First-principles data

According to ωB97M(2)//PBE0-D3(BJ), the gas-phase reaction SnCpMe3 → SnMe3 + Cp (remark: not checked against measurements) has a reaction enthalpy for bond cleavage at 298 K of 250.2 kJ mol⁻¹.

At the r²SCAN level, an O atom (bonded to 1 In, 1 Ga and 2 Zn; 3.76 Å from the defect) at an O vacancy holding two H (charge +2; as one H on metal and a hydroxyl; the missing O was bonded to 2 In, 1 Ga and 1 Zn; nearest metals In at 2.0 Å, Zn at 2.1 Å, Ga at 2.3 Å, In at 2.8 Å and Zn at 3.2 Å) in amorphous InGaZnO4 (remark: not checked against measurements; a learned potential made the glass; without the cell's charged background, about 0.2 eV higher per unit of positive charge; with the core hole its sign may differ) shows an initial-state O 1s core-level binding energy shift relative to the O average in the defect-free film of 0.32 eV and an O 1s binding energy shift in the initial-state approximation, relative to the same atom without the defect of 0.20 eV.

At the GGA-PBEsol level, Nb randomly substituted for Si in niobium disilicide (NbSi2) (P6222, no. 180) (5.8 per 100 lattice sites, or 9% of the Si sites) shows a calculated density of 5.97 g/cm3 and a volume dilatation referred to a perfect lattice of as many sites (uncertain by no less than 0.5 percentage points) of 3.0 %.

According to transition-state theory on r2SCAN+rVV10, the reaction O-[C3H9Si]* + MoCp2H2 → O-MoH(C5H5)2* + [C3H9Si]H (MoCp2H2 = bis(cyclopentadienyl)dihydridomolybdenum) at a full inhibitor layer of (dimethylamino)trimethylsilane (bound by SiMe3(NMe2) + H* → SiC3H9* + C2H7N; 2.7 per nm²) on amorphous Al2O3 film surface with an areal OH density of 7.2/nm² (1.11 nm² cell, gas at 10 Pa) (remark: not checked against measurements; from a constrained structure, not a true saddle; one patch of a glass that a learned potential made; the slab has a lower form; with estimated vibrations) has a log10 of the net rate per site in s⁻¹ at 150 °C, ignoring competing reactions of -34.6, a log10 of the net rate per site in s⁻¹ at 250 °C, ignoring competing reactions of -28.1 and a log10 of the net rate per site in s⁻¹ at 350 °C, ignoring competing reactions of -23.7.

At the HSE level, a vacancy of Hf next to a vacancy of O in HfO2 (Pca21) (charge -1, spin 1/2, on the O site with 3 Hf at a mean 2.10 Å, about C1 symmetry, nucleus: Hf with 7 O at 2.08 to 2.23 Å, 2.08 Å from the atom with the most spin) (remark: this charge is never the stable one; the electron may be partly the host's own; the isotropic part lacks core polarization) shows a principal component of A(¹⁷⁷Hf) with the smallest absolute value of -15.7 MHz, a ¹⁷⁷Hf HFC principal value Aii (second largest in magnitude) of -16.9 MHz and a hafnium-177 hyperfine interaction tensor eigenvalue farthest from zero of -19.0 MHz.

According to HSE, an Al antisite on the N site in wurtzite aluminum nitride (P63mc, no. 186) (charge 0, spin 1, about C3v symmetry, nucleus: N with 4 Al at 1.86 to 1.92 Å, 3.4 Å from the atom with the most spin, mean of 3 alike) has an a_iso(¹⁴N) of 1.89 MHz, a ¹⁴N anisotropic hyperfine constant b (A∥ = a + 2b) of 0.55 MHz, a ¹⁴N NQCC of -0.51 MHz, a η of 0.74, an atomic spin population (Voronoi partitioning) of 0.019 electrons and a spin-up minus spin-down s occupation in the atom's PAW sphere of 0.001 electrons.

At the r²SCAN level, a Zn atom (neighbours O at 1.89, 1.90 and 1.90 Å; nearest metal Zn at 3.06 Å; 2.28 Å from the defect) at an O vacancy (charge +2; the missing O was bonded to 2 In and 2 Zn; nearest metals Zn at 2.3 Å, In at 2.6 Å, Zn at 2.8 Å, In at 2.8 Å and Ga at 3.1 Å) in non-crystalline In–Ga–Zn oxide with [In]:[Ga]:[Zn] = 5:1:3 (remark: such values missed their lab check; a learned potential made the glass; includes a lasting rearrangement of the glass) shows a ⁶⁷Zn quadrupolar coupling constant C_Q of 54.9 MHz and a quadrupole asymmetry parameter η of 0.23.

At the rev-vdW-DF2//r2SCAN+rVV10 level, the reaction OH* + EtOH → OEt* + H2O (EtOH = ethanol) on amorphous SiO2 with 4.1 OH per nm² (1.45 nm² cell) (remark: not checked against measurements; one patch of a glass that a learned potential made; the gaseous product is hardly bound there; the slab has a lower form) shows a reaction energy from the separated reactants to the adsorbed products of -0.14 eV.

According to HSE06+rVV10 on r2SCAN+rVV10 geometries, individual Cu atom on a free-standing 1H-MoS2 membrane with a hole of one Mo atom and the six S atoms bonded to it (where it lands, in a periodic sheet of 74 atoms) has a HOMO energy relative to the vacuum level on the atom's side of -6.05 eV and a LUMO level, with the atom-side vacuum level as zero of -5.56 eV.

At the ωB97X-D3(BJ) level, an intermediate of the gas-phase ligand exchange TaBr5 + AlCl3 → TaBr4Cl + AlBrCl2 (singlet, with both the old and the new bonds) shows a r_Al–Br (bond formed during the reaction) of 2.37 Å and an aluminum-bromine bond order from Mayer analysis for the bond that the reaction forms of 0.74.

At the r²SCAN level, molybdenum (Mo) (Im-3m, no. 229) (in tension along [100], other stresses relaxed) shows an ε_trans (⊥ load, ⊥ [010]) at ε_axial = +1% of -0.2 %, an ε_trans (⊥ load, ⊥ [010]) at ε_axial = +2.5% of -0.6 %, an ε_trans (⊥ load, ⊥ [010]) at ε_axial = +5% of -1.2 %, an ε_trans (⊥ load, ⊥ [010]) at ε_axial = +7.5% of -1.8 %, an ε_trans (⊥ load, ⊥ [010]) at ε_axial = +10% of -2.4 % and an ε_trans (⊥ load, ⊥ [010]) at ε_axial = +12.5% of -3.2 %.

At the RPBE//rev-vdW-DF2 level, the loss of one H atom from adsorbed CHCHCHCCHCHO to the Ir(111) surface, leaving CHCHCHCCHCO* and H* shows an activation barrier relative to the adsorbed reactant of 0.14 eV.

According to PBE0-D3(BJ), the gas-phase reaction Co(acac)(C2H4)2 → Co(acac)(C2H4) + C2H4 (acac: acetylacetonato) (remark: this method missed its lab check; a ground state's spin is unsure) has a reaction enthalpy for bond cleavage at 298 K of 55.5 kJ mol⁻¹ and a ΔS of reaction at T = 298 K and p = 1 bar of 165 J/(mol K).

According to r2SCAN-D4//ωB97X-D3(BJ), dissociative ionization of gas-phase LaH2(NH2) by electron impact to give LaH(NH2)⁺ + H + 2e⁻ (remark: not checked against measurements) has an Eth (thermochemical, 0 K) of 8.04 eV.

At the rev-vdW-DF2 level, CH3CH2O on EtCp-precovered Ru(0001) (1.9 EtCp/nm²) (1.59 nm² cell) shows a shortest O–Ru bond length between adsorbate and surface of 2.17 Å, a maximum C-H bond length within the adsorbate of 1.11 Å, an intra-adsorbate C–C bond length of 1.52 Å and an internal C-O bond length of the adsorbate of 1.43 Å.

According to rev-vdW-DF2//r2SCAN+rVV10, HfCl4 adsorbate on bixbyite In2O3(111) bearing 10.1 F per nm² from fluorination (coverage 0.56 per nm², intact) (remark: not checked against measurements; one of several forms of this termination; a bond of the surface opens) has a ΔE_ads (negative means binding) of -1.87 eV.

At the PBEsol on r2SCAN+rVV10 geometries level, a wurtzite-structured GaN(0001) thin film with nitrogen-terminated WN(0001) top and bottom electrodes shorted together (8 cation planes thick, NiAs-type WN strained to fit the film, abrupt single-domain model) (remark: the same calculation in HSE06 missed its lab check; an electrode reconstructed; in GaN, electron barriers came out too high and hole barriers too low) shows an electron SBH at the interface on the tail side of the polarization vector of 1.25 eV, a φBn at the interface where P points from the film into the electrode of 1.31 eV, a φBp at the interface where P points from the electrode into the film of 0.67 eV and a hole barrier Φh at the interface with positive bound polarization charge of 0.61 eV.

According to LAK with a full core hole on r2SCAN geometries, a hydroxyl's O at interstitial H (charge +1) in non-crystalline In–Ga–Zn oxide with [In]:[Ga]:[Zn] = 4:2:3 (remark: such values missed their lab check; a learned potential made the glass; some sites aren't minima in HSE06; some sites include a lasting rearrangement of the glass) has an average defect-induced shift in the oxygen K-edge absorption onset over 16 sites, each referenced to the same atom without the defect of 1.89 eV, an O K-edge absorption onset shift relative to the same atom without the defect, minimum over 16 sites of 1.04 eV, an edge-onset shift ΔE in the O K-edge absorption spectrum versus the same atom in the defect-free host, highest of 16 sites of 2.45 eV, a spread (1 s.d.) of the X-ray absorption onset shift at the oxygen K edge among 16 sites of 0.36 eV, a mean shift of the O K-edge absorption onset for the 3 sites coordinated by 2 In and 1 Zn, relative to the same atom in the defect-free structure of 1.70 eV and a mean shift of the O K-edge absorption onset for the 6 sites coordinated by 1 In and 2 Zn, relative to the same atom in the defect-free structure of 2.03 eV.

At the transition-state theory on RPBE//r2SCAN+rVV10 level, the etch step CF4(g) → CF2 (on 1 N) + 2 F (each on 1 Si) (CF4 breaking its C-F bond) on pristine β-Si3N4(0001) (1.50 nm² cell) (remark: not checked against measurements; the surface is metastable, as it has a lower form) shows a log10 of the reaction rate per free site (s⁻¹) from the gas at 1 Torr and 25 °C of -10.1, a log10 of the reaction rate per free site (s⁻¹) from the gas at 1 Torr and 250 °C of -4.6 and a log10 of the reaction rate per free site (s⁻¹) from the gas at 1 Torr and 600 °C of -1.4.

According to r2SCAN+rVV10//rev-vdW-DF2, the reaction SiBr3Cl* → SiBr2Cl* + Br* on Si-terminated C54-TiSi2(111) (remark: the same calculation in rev-vdW-DF2 missed its lab check) has an activation barrier relative to the adsorbed reactant of 0.50 eV and a TS energy vs. gas-phase reactant of 0.02 eV.

According to B2GP-PLYP-D3(BJ)//ωB97X-D3(BJ), the gas-phase dissociative electron attachment e⁻ + CF3CH=CHCF3 → CF3CHCH⁻ + CF3 (parent molecule: (E)-1,1,1,4,4,4-hexafluoro-2-butene) (remark: not checked against measurements) has an Eth (thermochemical, 0 K) of 3.02 eV.

At the LAK on r2SCAN geometries level, an O atom (bonded to 3 In; 3.68 Å from the defect) at an O vacancy (charge +2; the missing O was bonded to 2 In and 1 Zn; nearest metals In at 2.2 Å, Zn at 2.4 Å, In at 2.4 Å, In at 3.1 Å and Zn at 3.2 Å) in non-crystalline In–Ga–Zn oxide with [In]:[Ga]:[Zn] = 2:1:1 (remark: such values missed their lab check; a learned potential made the glass) shows a NQCC C_Q for ¹⁷O of 5.15 MHz.

At the ωB97M-V without VV10//ωB97X-D3(BJ) level, gaseous Mo(NMe2) (name: (dimethylamido)molybdenum) shows a dipole moment μ of 0.94 D.

According to ωB97M-V//ωB97X-D3(BJ), gas-phase negative ion formation via e⁻ + RuF(CO)2 → Ru(CO)2 + F⁻ (remark: not checked against measurements) has an Eth (thermochemical, 0 K) of 1.52 eV.

According to scalar-relativistic Hartree-Fock, the lutetium–platinum neutral-atom pair in isolation (lowest electronic state found, relative to the separate atoms) (remark: not checked against measurements; lacks spin-orbit coupling, which matters here) has an interatomic potential at 1.8 Å of 3.924 eV and an interatomic potential at 2 Å of -0.261 eV.

According to r2SCAN molecular dynamics, a PKA on the O sublattice of magnesium oxide (MgO) (Fm-3m, no. 225) (bonded to 6 Mg, 184-atom cell at 0 K, kicked about 3° off [111], 53° from pointing at a bonded neighbour, on a line that passes 0.2 Å from the Mg atom 3.6 Å ahead, one trajectory after a recoil of 67.5 eV) has a displacement of the primary knock-on atom from its lattice site at 313.99 fs of 2.76 Å.

According to r²SCAN, the [1-10] symmetric tilt Σ33(118) GB in body-centred cubic Nb (remark: not checked against measurements) has an interfacial work of separation of 4.13 J/m^2.

At the r²SCAN level, bismuth impurity at the CSL Σ9 (221)[1-10] symmetric tilt boundary in fcc gold (substituting for Au 2.5 Å from the boundary plane, one solute atom per 0.77 nm²) (remark: this method missed its lab check) shows an impurity segregation energy with respect to the substitutional position in bulk Au (negative = attractive) of -0.34 eV.

At the transition-state theory on rev-vdW-DF2//r2SCAN+rVV10 (no better than guessing on published processes) level, the initial uptake of HfCl4 after the inhibitor bis(dimethylamino)dimethylsilane (100 Pa; a full layer wherever it stays) on bare Cu(111) versus β-Si3N4(0001) with 6.0 OH and 6.0 NH per nm² (precursor at 10 Pa) (remark: this method missed its lab check on sticking probabilities; first steps on ideal surfaces, not a film's selectivity; the limits are for a further step that takes 1 s or no time; the slab has a lower form; this approach missed its lab check on selectivity; uptake on hydroxylated Si3N4 may be too low) shows a lower limit of the base-10 logarithm of the rate of uptake on Cu(111) relative to that on hydroxylated Si3N4 at 150 °C of -8.8, a lower limit of the base-10 logarithm of the rate of uptake on Cu(111) relative to that on hydroxylated Si3N4 at 250 °C of -1.8, a lower limit of the base-10 logarithm of the rate of uptake on Cu(111) relative to that on hydroxylated Si3N4 at 350 °C of -3.3, an upper limit of lg of the ratio of uptake rates, Cu(111) over hydroxylated Si3N4, at 150 °C of 9.2, an upper limit of lg of the ratio of uptake rates, Cu(111) over hydroxylated Si3N4, at 250 °C of 8.4 and an upper limit of lg of the ratio of uptake rates, Cu(111) over hydroxylated Si3N4, at 350 °C of 7.7.

At the r²SCAN level, a Ti interstitial in ordered Ga0.125Al0.875N (Cm, no. 8) (an ordered alloy) (remark: the spin is unsure; a lower state may be missing) shows a Ti site-projected magnetic moment inside the PAW augmentation sphere, defect charge +3 of 0.80 Bohr magnetons, a Ti site-projected magnetic moment inside the PAW augmentation sphere, defect charge +2 of 1.46 Bohr magnetons, a Ti site-projected magnetic moment inside the PAW augmentation sphere, defect charge 0 of 1.50 Bohr magnetons and a Ti site-projected magnetic moment inside the PAW augmentation sphere, defect charge -1 of 0.41 Bohr magnetons.

At the RPBE//rev-vdW-DF2 level, the carbon-depositing step CCC* → C2* + C* on mixed aluminum/iridium-terminated IrAl(110) shows an activation barrier relative to the adsorbed reactant of 1.40 eV.

According to r2SCAN on r2SCAN+rVV10 geometries, a freestanding ZrO2 membrane with (001) faces and 4 cation layers, derived from the polar oIII polymorph (Pca2_1) (polar axis c, with 2 × (O replaced by 2 F) on each face per 27 Å² cell, faces named by its polarization as cut) (remark: not checked against measurements; the film left that phase as it relaxed, and what it became depends on the search; rough, as the bare film leaves this phase) has a reaction energy ΔEr of the pristine film with HF, releasing H2O, per O replaced by 2 F (negative if favourable) of -2.528 eV.